First-principles data

Crystal, Symmetry, Case, Method, Result, experiment
brannerite-type magnesium metavanadate, -, -, r²SCAN+U, mass per unit volume 3.65 g/cm3; energy relative to the most stable decomposition products 12 meV per atom, -
CaIr2Al2, I4/mmm, -, r2SCAN meta-GGA, mass per unit volume 8.77 g/cm3; energy relative to the most stable decomposition products 58 meV per atom; crystal binding energy relative to isolated atoms 5.51 eV/atom; D(E_F) 0.35 per eV per atom, -
Rb3NaMg6Sn2O12, C2/m, -, r²SCAN+rVV10, mass per unit volume 4.94 g/cm3; crystal binding energy relative to isolated atoms 4.68 eV/atom, -
ScTe₃, P3̄m1, -, r²SCAN+D4, mass per unit volume 5.67 g/cm3; energy relative to the most stable decomposition products 108 meV per atom; D(E_F) 0.04 per eV per atom, -
Hf₄Y₂Ca₂N₇, P3̄m1, -, r2SCAN meta-GGA, mass per unit volume 8.44 g/cm3; energy relative to the most stable decomposition products 145 meV per atom; crystal binding energy relative to isolated atoms 6.41 eV/atom; D(E_F) 0.30 per eV per atom, -
Fe2O(PO4), Pnma, -, r²SCAN+U, mass per unit volume 4.13 g/cm3; energy relative to the most stable decomposition products 1 meV per atom, "density 4.039 g/cm³ (α, single crystal)"
NiLaGe, P4/nmm, -, r2SCAN meta-GGA, mass per unit volume 7.14 g/cm3; crystal binding energy relative to isolated atoms 4.87 eV/atom; D(E_F) 0.766 per eV per atom, -
Ti₃CsO₃, C2/m, -, r2SCAN meta-GGA, mass per unit volume 3.16 g/cm3; energy relative to the most stable decomposition products 110 meV per atom; crystal binding energy relative to isolated atoms 5.62 eV/atom; D(E_F) 0.51 per eV per atom, -
Na5Au3Hf4O12, P-62m, -, r2SCAN meta-GGA, mass per unit volume 8.25 g/cm3; energy relative to the most stable decomposition products 50 meV per atom; crystal binding energy relative to isolated atoms 5.61 eV/atom, -
ordered Ga₀.₅Al₀.₅Sb, P4̄m2, -, r²SCAN+rVV10, mass per unit volume 4.90 g/cm3; energy relative to the most stable decomposition products 4 meV per atom; crystal binding energy relative to isolated atoms 3.31 eV/atom, -
AlBeIr₂, P4/mmm, spin polarization neglected, r2SCAN meta-GGA, mass per unit volume 14.40 g/cm3; crystal binding energy relative to isolated atoms 6.26 eV/atom; D(E_F) 0.201 per eV per atom, -
Zr₂₂UCaO₂₄N₁₆, P1, -, r²SCANh, mass per unit volume 5.21 g/cm3; energy relative to the most stable decomposition products 30 meV per atom, -
SnGa₂MgAs₄, I4̄2m, -, r²SCAN+rVV10, mass per unit volume 4.87 g/cm3; energy relative to the most stable decomposition products 24 meV per atom; crystal binding energy relative to isolated atoms 3.35 eV/atom, -
layered perovskite MoSr₂O₄, I4/mmm, -, r2SCAN meta-GGA, mass per unit volume 5.61 g/cm3; energy relative to the most stable decomposition products -7 meV per atom; crystal binding energy relative to isolated atoms 5.69 eV/atom; D(E_F) 0.14 per eV per atom, -
Sc4SiN3, P63/mmc, -, r²SCAN+rVV10, mass per unit volume 3.96 g/cm3; energy relative to the most stable decomposition products 70 meV per atom; crystal binding energy relative to isolated atoms 6.35 eV/atom; D(E_F) 0.14 per eV per atom, -
Ga₂Pt₅Er, I4/mmm, -, r2SCAN meta-GGA, mass per unit volume 16.88 g/cm3; energy relative to the most stable decomposition products 14 meV per atom; D(E_F) 0.19 per eV per atom, -